Computed values

When ordered In0.6Ga0.4As (R3m, rhombohedral) is calculated with MACE-MPA-0 (machine-learned potential), the formation energy per atom is -0.26 eV/atom.
When CaAgGa2Si (calcium silver gallium silicide) (Imm2, orthorhombic) is calculated with HSE (remark: doubtful: it includes the strain energy of another functional's geometry), the formation energy per atom is -0.33 eV/atom.
When Lu2MgSiO6 (R-3, rhombohedral) is calculated with r2SCAN+D3(BJ)-ATM (remark: doubtful: it includes the strain energy of another functional's geometry), the formation energy per atom is -3.43 eV/atom.
When Ca2AgMg (Amm2) is calculated with HSE, the formation energy per atom is -0.14 eV/atom.
When the Ag-Mg-Zn compound AgMgZn4 (P-6, hexagonal) is calculated with RPA@r2SCAN, the formation energy per atom is -0.07 eV/atom.
When In4BAs5 (I-4, tetragonal) is calculated with mBEEF, the formation energy per atom is -0.21 eV/atom.
We ran GGA-PBEsol on Ti3TaGa2C2 (titanium tantalum gallium carbide) (P3m1, trigonal) and found that its formation energy per atom is -0.80 eV/atom.
We ran DFT-LDA on CaNiPdSi2 (I-4m2) and found that its formation energy per atom is -0.77 eV/atom.
When YZrB4 (yttrium zirconium boride) (P6/mmm, hexagonal) is calculated with r²SCAN, the formation energy per atom is -0.86 eV/atom.
When Sc3Y2Al2N7 (scandium yttrium aluminum nitride) (R-3m, rhombohedral) is calculated with HSE, the formation energy per atom is -1.65 eV/atom.
When chalcopyrite GaAgS2 is calculated with HSE, the formation energy per atom is -0.64 eV/atom. Experimentally, GaAgS2 (I-42d) has a formation enthalpy of -302.8 kJ/mol (298 K, EMF).
We ran GGA-PBEsol on BaAl2O4 (I41/a) and found that its formation energy per atom is -2.69 eV/atom. As measured, BaAl2O4 (P63) has a formation enthalpy of -557.88 kcal/mol (298 K).
We ran BEEF-vdW on the W-Ir-Cu compound W2IrCu (Cmmm, orthorhombic) (remark: doubtful: it includes the strain energy of another functional's geometry) and found that its formation energy per atom is 0.11 eV/atom.
We ran r2SCAN+SOC on Ca3SnPb2Se6 (calcium tin lead selenide) (C2/m, monoclinic) and found that its formation energy per atom is -1.41 eV/atom.
When Ba2WAlO6 (Fm-3m) is calculated with DFT-LDA, the formation energy per atom is -3.23 eV/atom.
We ran optB86b-vdW on Rh5Co (P4/mmm) (remark: doubtful: it includes the strain energy of another functional's geometry) and found that its formation energy per atom is 0.03 eV/atom.
When AgGaGe5 (silver gallium germanide) (P4/mmm, tetragonal) is calculated with MACE-MPA-0 (machine-learned potential), the formation energy per atom is 0.25 eV/atom.
We ran DFT-LDA on In4I2BrCl (Cm, monoclinic) (remark: doubtful: it includes the strain energy of another functional's geometry) and found that its formation energy per atom is -0.67 eV/atom.
When Sn7S3Se4 (R3m, rhombohedral) is calculated with DFT-LDA, the formation energy per atom is -0.43 eV/atom.
When Sr9PN5 (Cm) is calculated with GGA-PBEsol, the formation energy per atom is -0.63 eV/atom.
We ran HSE on Al2In3AsSb4 (R3m, rhombohedral) and found that its formation energy per atom is -0.27 eV/atom.
We ran r²SCAN on TiB3 (C2/m) and found that its formation energy per atom is -0.56 eV/atom.
We ran GGA-PBEsol on NbV2Al3 (C2/m) and found that its formation energy per atom is -0.24 eV/atom.
When the Mg-Sc-Ir-Sn compound MgScIrSn (F-43m, cubic) is calculated with DFT-LDA, the formation energy per atom is -0.60 eV/atom.
We ran DFT-LDA on the Au-Ag compound AuAg (Pmmn, orthorhombic) and found that its formation energy per atom is -0.04 eV/atom. When Ag0.5Au0.5 (alloy, Fm-3m) is measured, the formation enthalpy is -0.95 kcal/mol (solid solution).
When KLaSrF6 (potassium lanthanum strontium fluoride) (P3, trigonal) is calculated with HSE, the formation energy per atom is -3.94 eV/atom.
When the Pt-Tl compound Pt3Tl (Pm-3m, cubic) is calculated with r2SCAN+SOC, the formation energy per atom is -0.02 eV/atom.
When Zn6SeSTe4 (I222, orthorhombic) is calculated with rVV10 (remark: doubtful: it includes the strain energy of another functional's geometry), the formation energy per atom is -0.37 eV/atom.
We ran MS2 on ScSeCl (Pmmn, orthorhombic) (remark: doubtful: it includes the strain energy of another functional's geometry) and found that its formation energy per atom is -2.05 eV/atom.
We ran OFR2 on Zn2Si (zinc silicide) (Fm-3m, cubic) and found that its formation energy per atom is 0.12 eV/atom.
We ran r2SCAN+D3(BJ) on Lu2O2Te (P-3m1, trigonal) (remark: doubtful: it includes the strain energy of another functional's geometry) and found that its formation energy per atom is -3.13 eV/atom.
We ran r2SCAN+rVV10 on InGa3PSb3 (P3m1) and found that its formation energy per atom is -0.17 eV/atom.